Within harmonic transition-state theory on RPBE//rev-vdW-DF2, the elementary step MoO2Br2* → MoOBr2* + O* on Si-terminated MoSi2(112) (tetragonal phase) at an initial O* coverage of 12.1 nm⁻² (1.24 nm² cell) (remark: the surface itself rearranges; the layer rearranges into a higher form than its reference, and a lower one may exist; it may split as it lands; the layer has a lower arrangement that the search missed; may include a further rebuilding of the surface; only an estimate, as no saddle converged; may be too fast, as any rise to the separated fragments isn't counted) is found to have a log₁₀ of the forward rate constant k_f (s⁻¹) at 200 °C of -5.2, a log₁₀ of the forward rate constant k_f (s⁻¹) at 300 °C of -2.2 and a log₁₀ of the forward rate constant k_f (s⁻¹) at 400 °C of -0.2. HBr adsorbed on the clean InAs(110) surface (coverage 0.64 per nm², intact) was studied in rev-vdW-DF2//r2SCAN+rVV10 (remark: the same calculation in r2SCAN+rVV10 missed its lab check; at best metastable, as a reacted form is lower in r2SCAN+rVV10), where its adsorption energy (negative if bound) equals -0.31 eV. Within HSE06 ΔSCF, an O atom (bonded to 1 O at 1.44 Å and 2 Ga at 1.93 to 2.11 Å; 4.2 Å from the defect's centre; 5.7 Å into the amorphous InGaZnO4 from the other interface) at interstitial O (charge 0; 6.2 Å into the amorphous InGaZnO4 from the interface) in a stack of amorphous SiO2 film on amorphous InGaZnO4 (remark: atoms' shifts narrowly missed their lab check; one small model of the interface; includes a wider rearrangement of the stack; atoms move off their sites) is found to have an O 1s chemical shift relative to the same atom in the absence of the defect of 2.57 eV. Within HSE06, an O vacancy near the interface of SiO2 on Si0.75Ge0.25(001) strained to Si (0.9 Å into the Si0.75Ge0.25 from interface 1, total charge 0, reaction: among the atoms of Si-Si + NH3, a step that breaks N-H and forms Si-H) (remark: one path at one site in one model; not checked against measurements) is found to have an initial-state energy relative to the isolated neutral site and gas-phase NH3 of -0.13 eV and an E_FS − E(site⁰) − E(NH3, gas) of -0.47 eV. Ruddlesden-Popper Sr4Ti3O10 with 2 Hf for Ti in 2 formula units (lowest arrangement found, stress-free, space group P21/c, the ideal Ruddlesden-Popper cell's axes a ≤ b) was studied in PBEsol on r2SCAN+rVV10 geometries (remark: not checked against measurements; the Ruddlesden-Popper cell can't hold tilts that may lower it; its symmetry isn't settled), where its average Born effective charge of Sr along the a axis equals 2.43 e, its mean Born effective charge Z*_bb of Sr equals 2.43 e, its avg. Sr Born effective charge (BEC, cc component) equals 2.69 e, its average Born effective charge of Ti along the a axis equals 6.96 e, its mean Born effective charge Z*_bb of Ti equals 6.96 e and its avg. Ti Born effective charge (BEC, cc component) equals 5.73 e. Within r2SCAN, an O atom (bonded to 4 Zn; 3.13 Å from the defect) at an O vacancy (charge 0; the missing O was bonded to 1 In and 3 Zn; nearest metals In at 2.1 Å, Zn at 2.2 Å, Zn at 2.5 Å, Zn at 2.7 Å and Zn at 3.1 Å) in amorphous In-Zn-O with In:Zn = 1:5 (remark: not checked against measurements; a learned potential made the glass; it may ionize in a larger cell; with the core hole its sign may differ) is found to have an initial-state ΔBE(O 1s) vs. the O mean in the defect-free film of 0.57 eV and an initial-state contribution to the O 1s binding energy shift, referenced to the same atom with no defect present of 0.22 eV. An ordered monolayer of the carboxylic acid C7HF5O2 (R-COOH → RCOO* + ½ H2, R = pentafluorophenyl) on unmodified platinum (111) was studied in r2SCAN+rVV10 on rev-vdW-DF2 geometries (remark: this kind of calculation missed its lab check), where its packing density with the lowest energy per molecule among 3, 3.75 and 4.28 equals 4.28 molecules/nm². Within HSE06 on r2SCAN geometries, an O atom (bonded to 1 In and 3 Zn at 1.94 to 2.36 Å) in amorphous In-Zn-O with In:Zn = 1:2 (defect-free, quenched sample 5) (remark: such values missed their lab check; a learned potential made the glass) is found to have a ¹⁷O quadrupolar coupling constant C_Q of 1.75 MHz. Within transition-state theory with Eckart tunneling on PW6B95-D3(BJ)//ωB97X-D3(BJ), the vapor-phase conversion of WOF4 and Ga(CH3)3 into WO(CH3)F3 and Ga(CH3)2F by exchange of ligands (remark: not checked against measurements; a lower saddle may exist) is found to have a log10(k_∞/cm³ molecule⁻¹ s⁻¹) at 100 °C of -16.4, a log10(k_∞/cm³ molecule⁻¹ s⁻¹) at 200 °C of -16.1, a log10(k_∞/cm³ molecule⁻¹ s⁻¹) at 300 °C of -15.8 and a log10(k_∞/cm³ molecule⁻¹ s⁻¹) at 400 °C of -15.6. Within r2SCAN+rVV10, the reaction ZrCp(NMe2)3 → Zr(C5H5)(NMe2)2* + NMe2* (dissociative adsorption) on bare β-Si3N4(0001) (1.50 nm² cell) is found to have a ΔE_ZPE for the forward barrier from the adsorbed state of -0.02 eV, a ZPE correction to the TS energy (relative to separated reactants) of 0.07 eV, a zero-point vibrational energy (ZPVE) correction to the adsorption energy prior to reaction of 0.08 eV and a ΔZPE_rxn (separated reactants → product) of 0.06 eV. Within ωB97X-D3(BJ), the pre-reaction complex of the gas-phase protolysis MoO(CH3O)2Cl2 + CH3OH → MoO(CH3O)3Cl + HCl (singlet) is found to have a H-Cl internuclear distance for the bond formed in going from reactants to products of 2.53 Å and a MBO of the H–Cl bond that forms in the reaction of 0.03. an Rh atom inserted into amorphous AlN (Fermi level at mid-gap) was studied in r2SCAN+rVV10 on r2SCAN geometries (remark: not checked against measurements; a learned potential made the glass; no lower charge was tried), where its thermodynamically stable charge state equals -1 e. Within optB88-vdW//rev-vdW-DF2, the dissociation of Ni(CH3CH(CH2)NCHCHNCH(CH3)CH3)* into Ni* and CH3CH(CH2)NCHCHNCH(CH3)CH3* on Al-terminated NiAl(100) (remark: the same calculation in rev-vdW-DF2 missed its lab check) is found to have an activation barrier relative to the adsorbed reactant of 1.01 eV. Si–Si oxidation by HO2⁻(aq) in silicon modeled as the SiH(SiH3)2-SiH3 cluster (no further explicit waters, etchant at 1 mol/L, multistep oxidation) was studied in PBE0-D3(BJ)/SMD//B3LYP-D4 (remark: this method missed its lab check; with so few waters the barrier may be far off), where its activation free energy at 25 °C (largest rise from the reactants or any earlier minimum) equals 25.0 kJ mol⁻¹ and its per-bond log10 TST rate (rate in s⁻¹) for 1 M etchant at T = 25 °C equals 8.4. Within r2SCAN+rVV10, an unsupported 6-cation-layer ZrO2 (001) slab cleaved from the monoclinic P21/c phase (2×1 cell, bare, doped with 1 La for Zr and 1 interstitial H per 54 Å² cell, dopants in the second cation layer) (remark: not checked against measurements; the k-mesh can miss a band edge) is found to have a depth of the valence band maximum below the vacuum level of the face near the dopants of 7.80 eV, an IP (far surface) of 8.11 eV, an electron affinity of the surface near the dopants of 3.55 eV, an E_vac − E_CBM at the far surface of 3.86 eV and a calculated band gap E_g (counting any surface states) of 4.26 eV. The Pt_{Zn} defect in ordered Mg0.5Zn0.5Se [No. 115] (an ordered alloy) was studied in HSE06 (remark: spin-orbit coupling matters here, and is left out; less sure for a partly filled d or f shell; the host's gap may be too narrow), where its (+/0) thermodynamic transition level above the valence band edge equals 0.68 eV, its (+/0) thermodynamic transition level below the conduction band edge equals 2.26 eV, its (0/−) thermodynamic transition level above the valence band edge equals 1.79 eV, its (0/−) thermodynamic transition level below the conduction band edge equals 1.15 eV, its (−/2−) thermodynamic transition level above the valence band edge equals 2.55 eV and its (−/2−) thermodynamic transition level below the conduction band edge equals 0.39 eV.